DFT results

compound	space group	case	method	remark	result
hafnium zirconate	No. 65	Co-on-Hf substitution (Co_Hf)	HSE06 hybrid DFT	this method missed its lab check on levels	zero phonon line (electron capture at charge -1) 3.54 eV; relaxation energy (electron capture at charge -1) 1.03 eV; mean phonon energy (electron capture at charge -1) 77 meV; lower bound on the Huang Rhys factor (electron capture at charge -1) 13.4; classical barrier to nonradiative capture (electron capture at charge -1) 1.52 eV; emission peak if radiative (electron capture at charge -1) 2.51 eV
ScAl₇N₈	Cm, #8	bismuth-on-aluminum substitution, alloy with ordered site occupancy, 2a crystallographic site with 4 adjacent nitrogen atoms, 1.91 Å away on average	DD-RSH-CAM	-	zero phonon line (electron capture at charge +1) 3.08 eV; relaxation energy (electron capture at charge +1) 0.70 eV; mean phonon energy (electron capture at charge +1) 74 meV; lower bound on the Huang Rhys factor (electron capture at charge +1) 9.5; classical barrier to nonradiative capture (electron capture at charge +1) 2.00 eV; emission peak if radiative (electron capture at charge +1) 2.37 eV
rhombohedral lanthanum aluminium oxide	No. 167	Rh-on-La substitution (Rh_La)	r2SCAN with HSE06 band edges	-	zero phonon line (electron capture at charge 0) 2.67 eV; relaxation energy (electron capture at charge 0) 1.28 eV; mean phonon energy (electron capture at charge 0) 78 meV; lower bound on the Huang Rhys factor (electron capture at charge 0) 16.3; classical barrier to nonradiative capture (electron capture at charge 0) 0.38 eV; emission width at 300 K (electron capture at charge 0) 0.78 eV
tetragonal barium metatitanate	No. 99	interstitial K atom (K_i)	DD-RSH-CAM	the perfect host is probably unstable at 0 K; a lower state may be missing; this method missed its lab check on levels	zero phonon line (hole capture at charge 0) 3.69 eV; relaxation energy (hole capture at charge 0) 1.24 eV; mean phonon energy (hole capture at charge 0) 79 meV; lower bound on the Huang Rhys factor (hole capture at charge 0) 15.7; classical barrier to nonradiative capture (hole capture at charge 0) 1.21 eV; emission peak if radiative (hole capture at charge 0) 2.45 eV
molybdenite (moly disulfide)	No. 194	F-on-S substitution (F_S)	HSE06 hybrid DFT	this method missed its lab check on levels	zero phonon line (electron capture at charge +1) 0.85 eV; classical barrier to nonradiative capture (electron capture at charge +1) 0.18 eV; emission peak if radiative (electron capture at charge +1) 0.51 eV
hafnium(IV) silicate	No. 141	Ir-on-Si substitution (Ir_Si)	DD-RSH-CAM	-	zero phonon line (hole capture at charge -1) 4.78 eV; relaxation energy (hole capture at charge -1) 0.90 eV; mean phonon energy (hole capture at charge -1) 86 meV; lower bound on the Huang Rhys factor (hole capture at charge -1) 10.4; classical barrier to nonradiative capture (hole capture at charge -1) 4.21 eV; emission peak if radiative (hole capture at charge -1) 3.88 eV
Ge4SeS3	No. 2	Ir-on-Ge substitution (Ir_Ge), ordered alloy, 2i site coordinated by 2 S and 1 Se, mean distance 2.48 Å	HSE06 hybrid DFT	a charge may not be stable	zero phonon line (electron capture at charge 0) 0.84 eV; relaxation energy (electron capture at charge 0) 0.33 eV; mean phonon energy (electron capture at charge 0) 23 meV; lower bound on the Huang Rhys factor (electron capture at charge 0) 14.2; classical barrier to nonradiative capture (electron capture at charge 0) 0.20 eV; emission peak if radiative (electron capture at charge 0) 0.51 eV
zinc-blende ZnTe	-	vanadium-on-Zn substitution	DD-RSH-CAM	this method missed its lab check on levels	zero phonon line (electron capture at charge +1) 2.32 eV; relaxation energy (electron capture at charge +1) 0.25 eV; mean phonon energy (electron capture at charge +1) 21 meV; lower bound on the Huang Rhys factor (electron capture at charge +1) 12.2; classical barrier to nonradiative capture (electron capture at charge +1) 4.28 eV; emission peak if radiative (electron capture at charge +1) 2.07 eV
GaAl3P4	No. 215	Pd-on-Al substitution (Pd_Al), alloy with an ordered atomic arrangement	DD-RSH-CAM	-	zero phonon line (electron capture at charge 0) 1.33 eV; relaxation energy (electron capture at charge 0) 0.21 eV; mean phonon energy (electron capture at charge 0) 36 meV; lower bound on the Huang Rhys factor (electron capture at charge 0) 5.8; classical barrier to nonradiative capture (electron capture at charge 0) 1.51 eV; emission peak if radiative (electron capture at charge 0) 1.12 eV
GaAlSb2	P-4m2	interstitial C, an ordered alloy	r2SCAN+rVV10 with HSE06 band edges	a lower state may be missing; a charge may not be stable	zero phonon line (hole capture at charge -1) 0.90 eV
InAl3P4	P-43m	Nb on In's site, an ordered alloy	HSE06 hybrid DFT	-	zero phonon line (electron capture at charge +1) 1.48 eV; relaxation energy (electron capture at charge +1) 0.18 eV; mean phonon energy (electron capture at charge +1) 44 meV; lower bound on the Huang Rhys factor (electron capture at charge +1) 4.0; classical barrier to nonradiative capture (electron capture at charge +1) 2.40 eV; emission peak if radiative (electron capture at charge +1) 1.30 eV
luzonite Ga3AlAs4	-	Ba-on-Al substitution (Ba_Al), alloy with an ordered atomic arrangement	r2SCAN with HSE06 band edges	this method missed its lab check on levels	zero phonon line (electron capture at charge 0) 0.91 eV; relaxation energy (electron capture at charge 0) 0.33 eV; mean phonon energy (electron capture at charge 0) 14 meV; lower bound on the Huang Rhys factor (electron capture at charge 0) 24.5; classical barrier to nonradiative capture (electron capture at charge 0) 0.25 eV; emission width at 300 K (electron capture at charge 0) 0.31 eV
MgZn7Se8	No. 216	Sn-on-Zn substitution (Sn_Zn), chemically ordered alloy, 4b site, 4 Se neighbors, mean bond length 2.47 Å	HSE06 hybrid DFT	-	zero phonon line (electron capture at charge +2) 1.29 eV; relaxation energy (electron capture at charge +2) 0.49 eV; mean phonon energy (electron capture at charge +2) 23 meV; lower bound on the Huang Rhys factor (electron capture at charge +2) 21.1; classical barrier to nonradiative capture (electron capture at charge +2) 0.32 eV; emission peak if radiative (electron capture at charge +2) 0.80 eV
c-boron monoarsenide	-	interstitial Ar atom (Ar_i)	r2SCAN with HSE06 band edges	the carriers may be the host's own; a lower state may be missing; not converged with the cell's size	zero phonon line (electron capture at charge +1) 1.11 eV
rutile MgF2	P42/mnm	Bi on Mg's site	HSE06 hybrid DFT	-	zero phonon line (hole capture at charge 0) 6.90 eV; relaxation energy (hole capture at charge 0) 1.78 eV; mean phonon energy (hole capture at charge 0) 52 meV; lower bound on the Huang Rhys factor (hole capture at charge 0) 34.5; classical barrier to nonradiative capture (hole capture at charge 0) 3.67 eV; emission peak if radiative (hole capture at charge 0) 5.12 eV
Al8SbAs7	No. 216	Cr-on-Al substitution (Cr_Al), site 16e of an ordered alloy, neighbours 3×As and 1×Sb, ⟨d⟩ = 2.49 Å	r2SCAN with HSE06 band edges	this method missed its lab check on levels	zero phonon line (hole capture at charge -1) 1.17 eV
Al2SbAs	No. 115	C-on-Al substitution (C_Al), alloy with an ordered atomic arrangement	DD-RSH-CAM	this method missed its lab check on levels	zero phonon line (hole capture at charge 0) 0.86 eV; relaxation energy (hole capture at charge 0) 0.16 eV; mean phonon energy (hole capture at charge 0) 31 meV; lower bound on the Huang Rhys factor (hole capture at charge 0) 5.2; classical barrier to nonradiative capture (hole capture at charge 0) 0.75 eV; emission peak if radiative (hole capture at charge 0) 0.70 eV